Calculated properties

formula & symmetry & theory & result \\
\hline
ScVO₄ (scandium vanadate) & C2/m & DFT-r2SCAN & mean Bader atomic volume of scandium 8.6 Å3; mean Bader atomic volume of vanadium 6.8 Å3; mean Bader atomic volume of oxygen 14.9 Å3 \\
VW5Ir6 & Immm & DFT-r2SCAN & mean Bader atomic volume of vanadium 9.1 Å3; mean Bader atomic volume of tungsten 13.2 Å3; mean Bader atomic volume of iridium 16.9 Å3 \\
Fe2NiSi & F-43m & DFT-r2SCAN & mean Bader atomic volume of iron 10.5 Å3; mean Bader atomic volume of nickel 11.2 Å3; mean Bader atomic volume of silicon 12.3 Å3 \\
Ga₃Ag₂Ba₂ & C2/m & DFT-r2SCAN & mean Bader atomic volume of barium 28.0 Å3; mean Bader atomic volume of silver 26.2 Å3; mean Bader atomic volume of gallium 24.1 Å3 \\
GaBi₃O₆ & Cmc2₁ & DFT-r2SCAN & mean Bader atomic volume of bismuth 18.7 Å3; mean Bader atomic volume of gallium 9.6 Å3; mean Bader atomic volume of oxygen 14.7 Å3 \\
Ni₄Ti₃Si₄ & Immm & DFT-r2SCAN & mean Bader atomic volume of titanium 10.0 Å3; mean Bader atomic volume of nickel 12.9 Å3; mean Bader atomic volume of silicon 14.8 Å3 \\
RhAgF₇ & Pnma & DFT-r2SCAN & mean Bader atomic volume of silver 14.7 Å3; mean Bader atomic volume of rhodium 9.6 Å3; mean Bader atomic volume of fluorine 15.0 Å3 \\
Mg3RhAu & Cmcm & DFT-r2SCAN & mean Bader atomic volume of magnesium 6.3 Å3; mean Bader atomic volume of rhodium 32.6 Å3; mean Bader atomic volume of gold 33.2 Å3 \\
C12H12N2O2S2 & P21/c & r²SCAN+rVV10 & mean Bader atomic volume of carbon 9.9 Å3; mean Bader atomic volume of hydrogen 5.9 Å3; mean Bader atomic volume of oxygen 16.7 Å3; mean Bader atomic volume of nitrogen 9.4 Å3; mean Bader atomic volume of sulfur 25.8 Å3 \\
LiCl·2H₂O & P2₁/c & r²SCAN+rVV10 & mean Bader atomic volume of lithium 3.2 Å3; mean Bader atomic volume of oxygen 17.0 Å3; mean Bader atomic volume of hydrogen 2.2 Å3; mean Bader atomic volume of chlorine 30.6 Å3 \\
BiPd₂Ca & Fm-3m & DFT-r2SCAN & mean Bader atomic volume of calcium 12.5 Å3; mean Bader atomic volume of palladium 21.8 Å3; mean Bader atomic volume of bismuth 25.3 Å3 \\
Bi₂InAu₄Sb & I4/mmm & r²SCAN+rVV10 & mean Bader atomic volume of gold 25.1 Å3; mean Bader atomic volume of indium 19.6 Å3; mean Bader atomic volume of bismuth 23.6 Å3; mean Bader atomic volume of antimony 23.8 Å3 \\
C₁₄H₁₃AgBF₄N₅ & P-1 & r²SCAN+rVV10 & mean Bader atomic volume of silver 21.7 Å3; mean Bader atomic volume of boron 1.0 Å3; mean Bader atomic volume of carbon 9.8 Å3; mean Bader atomic volume of nitrogen 14.9 Å3; mean Bader atomic volume of hydrogen 6.0 Å3; mean Bader atomic volume of fluorine 16.6 Å3 \\
Bi₄Ag₃La₃ & I-43d & r²SCAN+rVV10 & mean Bader atomic volume of lanthanum 23.8 Å3; mean Bader atomic volume of silver 22.5 Å3; mean Bader atomic volume of bismuth 34.6 Å3 \\
NiDyC₂ & Amm2 & DFT-r2SCAN & mean Bader atomic volume of dysprosium 14.5 Å3; mean Bader atomic volume of nickel 12.3 Å3; mean Bader atomic volume of carbon 10.6 Å3 \\
MnMoV₂ & Fm-3m & DFT-r2SCAN & mean Bader atomic volume of vanadium 11.0 Å3; mean Bader atomic volume of molybdenum 18.4 Å3; mean Bader atomic volume of manganese 14.2 Å3 \\
YPu2I6 & C2/m & r²SCAN+rVV10 & mean Bader atomic volume of yttrium 16.8 Å3; mean Bader atomic volume of plutonium 25.6 Å3; mean Bader atomic volume of iodine 45.4 Å3 \\
Ru₄Bi₃SrO₁₄ & C2 & DFT-r2SCAN & mean Bader atomic volume of strontium 15.4 Å3; mean Bader atomic volume of bismuth 16.8 Å3; mean Bader atomic volume of ruthenium 10.8 Å3; mean Bader atomic volume of oxygen 12.1 Å3 \\
NH₄ZnBr₃ & P1 & r²SCAN+rVV10 & mean Bader atomic volume of nitrogen 16.5 Å3; mean Bader atomic volume of hydrogen 3.2 Å3; mean Bader atomic volume of zinc 13.7 Å3; mean Bader atomic volume of bromine 40.4 Å3 \\
PtAsP & P2₁/c & DFT-r2SCAN & mean Bader atomic volume of platinum 18.6 Å3; mean Bader atomic volume of arsenic 17.5 Å3; mean Bader atomic volume of phosphorus 15.9 Å3 \\
AuCo₃Zr₆Hf₂ & C222 & DFT-r2SCAN & mean Bader atomic volume of hafnium 18.4 Å3; mean Bader atomic volume of zirconium 18.1 Å3; mean Bader atomic volume of cobalt 19.2 Å3; mean Bader atomic volume of gold 25.6 Å3 \\
Ga₃Zr₅ & P6₃/mcm & DFT-r2SCAN & mean Bader atomic volume of zirconium 17.8 Å3; mean Bader atomic volume of gallium 24.8 Å3 \\
Zr2Co2Ir2ZnIn & P-4m2 & DFT-r2SCAN & mean Bader atomic volume of zirconium 12.5 Å3; mean Bader atomic volume of cobalt 14.1 Å3; mean Bader atomic volume of iridium 22.5 Å3; mean Bader atomic volume of zinc 12.3 Å3; mean Bader atomic volume of indium 15.7 Å3 \\
vanadocene (C₁₀H₁₀V) & - & r²SCAN+rVV10 & mean Bader atomic volume of vanadium 14.1 Å3; mean Bader atomic volume of carbon 11.5 Å3; mean Bader atomic volume of hydrogen 6.6 Å3 \\
Ga₃InSr₄ & Pmm2 & DFT-r2SCAN & mean Bader atomic volume of strontium 23.8 Å3; mean Bader atomic volume of indium 45.8 Å3; mean Bader atomic volume of gallium 40.1 Å3 \\
BaSn2Te3 & Pmc21 & r²SCAN+rVV10 & mean Bader atomic volume of barium 28.3 Å3; mean Bader atomic volume of tin 27.6 Å3; mean Bader atomic volume of tellurium 42.8 Å3 \\
InSc₇ & Fm-3m & DFT-r2SCAN & mean Bader atomic volume of scandium 19.3 Å3; mean Bader atomic volume of indium 42.5 Å3 \\
TaMoSe4 & P-6m2 & r²SCAN+rVV10 & mean Bader atomic volume of tantalum 13.6 Å3; mean Bader atomic volume of molybdenum 14.2 Å3; mean Bader atomic volume of selenium 25.3 Å3 \\
Ir₂PrGe₂ & P4/nmm & DFT-r2SCAN & mean Bader atomic volume of praseodymium 19.1 Å3; mean Bader atomic volume of iridium 22.0 Å3; mean Bader atomic volume of germanium 14.5 Å3 \\
C₁₀H₅ClO₃ & P-1 & r²SCAN+rVV10 & mean Bader atomic volume of carbon 9.0 Å3; mean Bader atomic volume of hydrogen 5.9 Å3; mean Bader atomic volume of oxygen 16.9 Å3; mean Bader atomic volume of chlorine 28.9 Å3 \\
Tl₃Fr₂Sb & C2/c & DFT-r2SCAN & mean Bader atomic volume of francium 49.8 Å3; mean Bader atomic volume of thallium 41.7 Å3; mean Bader atomic volume of antimony 47.9 Å3 \\
PtIrW₂ & Pmm2 & DFT-r2SCAN & mean Bader atomic volume of tungsten 13.3 Å3; mean Bader atomic volume of iridium 16.8 Å3; mean Bader atomic volume of platinum 16.8 Å3 \\